CCSD(T)//ωB97X-D3(BJ) predicts that the electron-induced loss of a singly charged bromine cation from gas-phase TiBr3 leaving neutral TiBr2 and 2 free electrons (remark: not checked against measurements) has a thermochemical threshold at 0 K of 15.50 eV.
non-spin-polarized r2SCAN+rVV10//rev-vdW-DF2 in VASP gives the reaction CH3CH* → CH3C* + H* on Al3Ta(110) (remark: the same calculation in rev-vdW-DF2 missed its lab check; these minima needn't be the lowest) a forward energy barrier measured from the nearest reactant-side minimum along the reaction path of 0.572 eV and an Ea,rev from the local minimum directly following the TS of 0.200 eV.
PBEsol ΔSCF on r2SCAN+rVV10 geometries predicts that a surface Zr atom (bonded to 6 O, and to Br of the adsorbate; 1.3 Å below the adsorbate-free surface's top heavy atom) beside reacted HBr (split into Br (on Zr) and H (on O)) on pristine (-111) facet of m-ZrO2 (adsorption density 0.75 nm⁻²) (remark: its lab check passed, but had no case like this; its calibration, in a metal, may not carry over; other products may be lower; less sure for a transition metal in a compound) has a Zr 3d5/2 binding energy (referenced to the vacuum level of the adsorbate-free surface, calibrated to one measured line) of 186.44 eV.
HSE06 ΔSCF on r2SCAN geometries gives a Ga atom (neighbours O at 1.85, 1.87, 1.96 and 2.11 Å; H at 1.61 Å; nearest metal Ga at 2.72 Å; 1.61 Å from the defect) at interstitial H (charge -1; as H on metal; nearest metals Ga at 1.6 Å, Ga at 1.8 Å, Ga at 2.6 Å, Zn at 2.7 Å and Zn at 3.4 Å) in low-density non-crystalline InGaZnO4 (mass density 5.24 g/cm³) (remark: not checked against measurements; a learned potential made the glass; usually not the lowest form at this charge; without the cell's charged background, about 0.2 eV higher per unit of positive charge) a XPS chemical shift ΔEb of the Ga 2p level relative to its mean in the defect-free film of -0.30 eV.